Calculated properties

r²SCAN+rVV10 run on Ti-alloyed polar Pca2₁ HfO2 with Ti on 6.25% of cation sites, biaxially strained (+2%) (111) film, single Hf30Ti2O64 SQS, coherent polarization reversal through the tetragonal structure (remark: the tetragonal structure is distorted) finished: mean anion–cation relative displacement = 0.511 Å, effective charge of an anion over its travel = -1.93 e